According to r2SCAN+rVV10, the etch step (*O)3Si(OCH3) + HF(g) + H2O(g) → (*O)3SiF + CH3OH(g) + H2O(g) (HF replacing OCH3, with H2O as the proton's relay) on α-cristobalite SiO2(101) with 4.9 OCH3 per nm² (1.63 nm² cell) (remark: this method missed its lab check on barriers) has an energy barrier from the adsorbed reactants to the transition state of 0.86 eV, an E(TS) − E(separated reactants) of -0.35 eV, a reverse barrier from the adsorbed products of 0.17 eV and an effective barrier (largest energy rise from an earlier to a later state along the pathway, including desorption) of 1.05 eV.
According to rev-vdW-DF2//r2SCAN+rVV10, the etch step PF3(g) → F (on 1 Ge) + PF2 (on 1 Ge) (PF3 breaking its P-F bond) on bare Ge(111), with adatoms and rest atoms (2×2) (supercell cross-section 1.66 nm²) (remark: not checked against measurements; a lower path may exist) has an energy barrier from the adsorbed reactants to the transition state of 1.05 eV, an E(TS) − E(separated reactants) of 0.75 eV, a backward activation energy E_a,b of 0.75 eV and an overall barrier height (largest energy of any state relative to any preceding state) of 1.05 eV.